When Pd4InSn (Pmc21, orthorhombic) is calculated with r2SCAN, the total magnetic moment per atom is 0.00 μB per atom.
When Fe8Co5B2 (I41/amd, tetragonal) is calculated with r2SCAN, the total magnetic moment per atom is 2.07 μB per atom.
When FeCo3Si8 (Pm-3m) is calculated with r2SCAN, the total magnetic moment per atom is 0.00 μB per atom.
When Zr6CoGe2 (P-62m, hexagonal) is calculated with r2SCAN, the total magnetic moment per atom is 0.10 μB per atom.
When CaHf3N4 (R-3m, rhombohedral) is calculated with r2SCAN, the total magnetic moment per atom is 0.00 μB per atom.
We ran r2SCAN on Mn2Fe3Si (P4mm, tetragonal) (remark: the magnetic order is undecided) and found that its total magnetic moment per atom is 1.13 μB per atom.
We ran r2SCAN on 36H-SiC (P3m1) and found that its total magnetic moment per atom is 0.00 μB per atom.
When NaNd3Pt8 (R3m, rhombohedral) is calculated with r2SCAN (remark: 4f moments left out), the total magnetic moment per atom is 0.00 μB per atom.
We ran r2SCAN on Hf2Te (C2/m, monoclinic) and found that its total magnetic moment per atom is 0.00 μB per atom.
We ran r2SCAN on Ti3Zn (Pm-3m, cubic) and found that its total magnetic moment per atom is 0.00 μB per atom.
When Ca4Bi3Sb (P3m1) is calculated with PBEsol, the total magnetic moment per atom is 0.00 μB per atom.
We ran r2SCAN on SrThN2 (R-3m, rhombohedral) and found that its total magnetic moment per atom is 0.00 μB per atom.